| formula | system | theory | remark | mean bond length of O bound to 4 cations (at the surface) [Å] | mean Bader charge of O bound to 4 cations (at the surface) [e] | mean bond length of OH bound to 2 cations (at the surface) [Å] | mean Bader charge of OH bound to 2 cations (at the surface) [e] |
|---|---|---|---|---|---|---|---|
| a free-standing (001) film of 8 cation layers cut from tetragonal (P42/nmc) ZrO2 | indexed on a 3.6 × 3.6 × 5.2 Å cell, with 2 H2O taken up on each face per 26 Å² cell | r2SCAN+rVV10 | not checked against measurements; it may have no barrier to the lower form; only metastable | 2.22 | -1.34 | 2.22 | -0.68 |